Simulation summary

tetragonal Fe3Rh [P4/nmm], (0 0 1) slab, slab: large | RPBE | adsorption energy of CO by RPBE -1.48 eV
InAlSi2Se6 [P4/mbm], interstitial H | r²SCAN+rVV10, against HSE06's band edges | defect's acceptor level, above the valence-band top 0.86 eV | defect's deepest level, from the nearer band edge 0.73 eV | formation energy of interstitial H⁺ at the valence-band top 1.12 eV